Formula, Symmetry, Case, Theory, Result
Zn₃PtBa, I4mm, -, r2SCAN+SOC, electronic density of states near the Fermi level (within about 0.2 eV) 0.486 states/eV per atom
CoPt2Si6, P-3m1, -, TM, electronic density of states near the Fermi level (within about 0.2 eV) 0.175 states/eV per atom
MgZn, R3̄m, -, LDA, electronic density of states near the Fermi level (within about 0.2 eV) 0.404 states/eV per atom
InCdRhIr, F4̄3m, -, HSE, electronic density of states near the Fermi level (within about 0.2 eV) 0.261 states/eV per atom; avg. Fermi velocity vF 9.097 10⁵ m/s; G_VRH 77.29 GPa; polycrystalline Young's modulus (Hill) 202.6 GPa; elastic stiffness coefficient c11 243.1 GPa; elastic stiffness coefficient c12 145.8 GPa
Ti2TaAl3, Cmmm, -, HSE, electronic density of states near the Fermi level (within about 0.2 eV) 0.480 states/eV per atom; G_VRH 87.64 GPa; polycrystalline Young's modulus (Hill) 216.5 GPa; Hill-averaged Poisson ratio 0.235; longitudinal wave velocity of the polycrystalline aggregate 6.424 km/s; polycrystalline shear wave velocity 3.780 km/s
Zn₂Si, Fm3̄m, "biaxially strained by +2% in the (001) plane, cell otherwise fixed", OFR2, electronic density of states near the Fermi level (within about 0.2 eV) 0.214 states/eV per atom; avg. Fermi velocity vF 9.952 10⁵ m/s; strain energy Es 5.136 meV/atom; mean in-plane stress (negative in compression) 3.106 GPa
NbTaCTe₂, C2/m, -, rVV10, electronic density of states near the Fermi level (within about 0.2 eV) 0.267 states/eV per atom; G_VRH 26.17 GPa; polycrystalline Young's modulus (Hill) 68.34 GPa; Hill-averaged Poisson ratio 0.306
NiV₂Si₂, P4/mbm, -, HSE, electronic density of states near the Fermi level (within about 0.2 eV) 0.644 states/eV per atom; G_VRH 118.4 GPa; polycrystalline Young's modulus (Hill) 297.8 GPa; elastic stiffness coefficient c11 341.0 GPa; elastic stiffness coefficient c12 126.5 GPa; elastic stiffness coefficient c13 162.1 GPa